DFT results

Measurements on ZnSe (F-43m) find a shear modulus of 29.1 GPa, a Young's modulus of 70 GPa (polycrystal, CVD), a C11 of 85 GPa (cubic, single crystal, 298 K), a C12 of 50.2 GPa (cubic, single crystal, 298 K), a C44 of 44.1 GPa (298 K) and a Poisson's ratio of 0.29. PBEsol predicts that zinc-blende ZnSe (F4̄3m, #216) has an arithmetic mean of the Voigt and Reuss shear moduli of 29.10 GPa, a Young's modulus E in the Hill approximation of 76.07 GPa, an elastic tensor component C11 of 90.04 GPa, an elastic tensor component C12 of 53.43 GPa, an elastic tensor component C44 of 39.71 GPa and a VRH Poisson's ratio of 0.307.